First-principles data

Calculations on the gas-phase dissociative electron attachment e⁻ + SiMeBr → SiBr⁻ + CH3 with CCSD(T)//ωB97X-D3(BJ) (remark: not checked against measurements) yield a thermochemical threshold energy at 0 K of 1.71 eV. With PBEsol on HSE06 geometries, we obtain for a pair made of zinc-site aluminum and an oxygen self-interstitial (Al<sub>Zn</sub>–O<sub>i</sub>) in ZnGaInO<sub>4</sub> (space group P2/m) (Ga and Zn ordered in rows, charge 0, spin 1/2, about C1 symmetry, nucleus: In with 6 O at 2.16 to 2.23 Å, 3.44 Å from the atom with the most spin) (remark: this charge is never the stable one) a quadrupole coupling eQVzz/h of ¹¹⁵In of 133 MHz and a net spin on the atom (in its Voronoi cell) of 0.000 electrons.